Calculated properties

Task: estimate the DFT (r2SCAN) result for triclinic Zr3Lu4O12 (space group P-1).
Answer: highest principal lattice thermal conductivity (LTC) at 300 K from an r2SCAN phonon BTE calculation 5.61 W/(m·K)